PbSnSSe (space group R-3m), (10-10) surface, 4.8 Å film
functional: DFT-r2SCAN
remark: doubtful: a label or description may not fit the structure that was computed
electron affinity: 4.08 eV

SbP (space group R3m), nanosheet, 1-layer
functional: HISS
remark: doubtful
electron affinity: 3.28 eV